PET-OMAD-S (machine-learned potential) gives In2AlAs2Sb [P3m1] an energy of formation of -0.16 eV/atom.

GGA-PBE gives CdHgTe2 [P3m1] an energy of formation of -0.30 eV/atom.

r²SCAN predicts that Zn<sub>3</sub>S<sub>2</sub>Se [P3m1, #156] (remark: doubtful: it includes the strain energy of another functional's geometry) has an energy of formation of -0.95 eV/atom.

GGA-PBE predicts that Y<sub>2</sub>Fe<sub>17</sub>C [C2/m, #12] has an energy of formation of -0.04 eV/atom.